Simulation summary

When Y incorporated on the Zr sublattice in zirconium(IV) telluride (ZrTe$_{2}$) (space group P6$_{3}$mc, no. 186) (Y doping level: 12.5%) is calculated with DFT-LDA, the N(E) within ~0.4 eV of E$_{F}$ is 0.294 states/eV per atom.
We ran MACE-MPA-0 (machine-learned potential) on La$_{4}$Cd$_{2}$Zn$_{2}$Sb$_{3}$PO$_{4}$ (space group Fmm2, no. 42) and found that its bulk modulus B is 69 GPa.
We ran r2SCAN-L on a neutral Pt monovacancy (site 4 of 4) in Sc$_{2}$HfPt$_{9}$ (space group P4/mmm, no. 123) (vs. pure elements, 24 atoms/cell) (remark: doubtful: it includes the strain energy of another functional's geometry) and found that its E$_{f}$ is 1.75 eV.
We ran HSE on Rh$_{2}$CuAl$_{8}$ (space group C2/m, no. 12) and found that its N(E) within ~0.4 eV of E$_{F}$ is 0.244 states/eV per atom.
When a neutral Ta antisite on the W site (site 3 of 3) in TaW$_{3}$Mo$_{2}$N$_{6}$ (space group Cm, no. 8) (36-atom host supercell) is calculated with HSE, the N(E) within ~0.4 eV of E$_{F}$ is 0.387 states/eV per atom.
When a neutral Sn-on-Si antisite (site 7 of 7) in Sn8Si7C (space group P1) (32-atom cell) is calculated with DFT-LDA, the N(E) within ~0.4 eV of E$_{F}$ is 0.136 states/eV per atom.
When BaMgBiF (space group P4/nmm, no. 129) is calculated with PBEsol+D3, the harmonic average of the effective mass of holes over crystal directions is 0.311 m0.
We ran HSE on NaAg$_{2}$Bi$_{3}$ZrS$_{8}$ (space group C2/m, no. 12) and found that its calculated E$_{gap}$ is 1.59 eV.
We ran r²SCAN on a neutral Lu monovacancy in LiLuNiGe (space group F$\bar{4}$3m, no. 216) (vs. pure elements, 32 atoms/cell) (remark: doubtful) and found that its E$_{f}$ is 0.44 eV.
When a neutral Cu monovacancy (6-fold site) in MgCu$_{2}$O$_{4}$ (space group Imma, no. 74) (28-atom host supercell) is calculated with r²SCAN (remark: doubtful), the N(E) within ~0.4 eV of E$_{F}$ is 0.410 states/eV per atom, the spin polarization around the Fermi energy is -55.65 %, the cell spin magnetic moment is 7.248 Bohr magnetons and the maximum spin magnetic moment on a single atom is 0.800 Bohr magnetons.
We ran HSE on the (0001) surface plane of elemental manganese (Mn) (space group P6$_{3}$/mmc, no. 194) (slab thickness = 15.9 Å) and found that its vacuum work function is 5.24 eV. In experiments on Mn (I-43m), the work function is 3.91 eV (thermionic).
When Sr2Pd (space group I4/mcm) is calculated with DFT-LDA, the calculated E$_{gap}$ is 0.00 eV.
We ran r²SCAN on the WRu$_{12}$(001) surface (space group Im$\bar{3}$, no. 204) (slab thickness = 7.1 Å) and found that its vacuum work function is 4.79 eV.
We ran optB88-vdW on RbAuS$_{2}$ (space group P4/mbm, no. 127) (remark: doubtful: it includes the strain energy of another functional's geometry) and found that its enthalpy of formation is -0.75 eV per atom.
We ran GGA-PBEsol on LaScNi$_{2}$Sn$_{2}$ (space group P$\bar{3}$m1, no. 164) and found that its elastic stiffness coefficient c$_{33}$ is 135.6 GPa, its elastic stiffness coefficient c$_{44}$ is 49.50 GPa and its polycrystalline Poisson's ratio ν (Hill average) is 0.284.
We ran r²SCAN on a neutral Pt-on-Y antisite (6-fold site) in Y2Pt5Cu5 (space group Pmmm) (24-atom cell, from the pure elements) and found that its E$_{f}$ is 3.63 eV.
We ran r2SCAN+SOC on the Au$_{3}$In(001) surface (space group Pmmn, no. 59) (slab thickness = 20.5 Å) (remark: doubtful: it includes the strain energy of another functional's geometry) and found that its surface energy per unit area is 0.66 J/m².
When S substituting for Se (3-fold site) in a sheet of Bi2Sb2Se3Te3 (1 in 6) is calculated with optB86b-vdW (remark: doubtful), the IP is 5.58 eV.
When a neutral Se monovacancy (site 1 of 5) in In$_{5}$Ga$_{3}$Te$_{3}$Se$_{5}$ (space group P1, no. 1) (vs. pure elements, 32 atoms/cell) is calculated with DFT-LDA (remark: doubtful: it includes the strain energy of another functional's geometry), the E$_{f}$ is 2.44 eV.
When a neutral O monovacancy (next to 2 Ru and 1 W) in RuWO$_{5}$ (space group Amm2, no. 38) (vs. pure elements, 28 atoms/cell) is calculated with r²SCAN, the E$_{f}$ is 3.29 eV.
When the (110) surface of MnFeNiGa (space group F-43m) (4.0 Å film) is calculated with PBEsol+DMFT, the largest lasting magnetic moment of any d shell in the paramagnetic regime is 3.834 Bohr magnetons and the maximum equal-time d-shell moment is 3.932 Bohr magnetons.
We ran MACE-MPA-0 (machine-learned potential) on lutetium orthotantalate (LuTaO$_{4}$) (space group I4$_{1}$/a, no. 88) and found that its elastic stiffness coefficient c$_{11}$ is 277.6 GPa, its elastic stiffness coefficient c$_{12}$ is 131.2 GPa, its elastic stiffness coefficient c$_{13}$ is 70.90 GPa, its elastic stiffness coefficient c$_{33}$ is 224.4 GPa and its elastic stiffness coefficient c$_{44}$ is 24.16 GPa.
When the Nb$_{3}$W(0001) surface (space group R$\bar{3}$m, no. 166) (slab thickness = 4.6 Å) is calculated with r²SCAN, the surface energy per unit area is 2.81 J/m².
When a sheet of Sn3S5Se (space group P31m) (2 layers) is calculated with r2SCAN+D3(BJ) (remark: doubtful), the IP is 6.76 eV.